Calculations on a Ga atom (bonded to 4 O; 3.27 Å from the defect) at interstitial H (charge -1; as a hydroxyl; nearest metals Zn at 2.4 Å, In at 2.6 Å, In at 2.6 Å, Zn at 2.8 Å and In at 3.2 Å) in amorphous InGaZnO4 (a-InGaZnO4) with r²SCAN (remark: such values missed their lab check; a learned potential made the glass; it may ionize in a larger cell; metals trap two of the electrons, and in HSE06 such forms are almost never as stable as charge +1; includes a lasting rearrangement of the glass) yield a quadrupole interaction constant C_Q of the ⁷¹Ga nucleus of 15.1 MHz and an electric-field-gradient (EFG) asymmetry η of 0.88.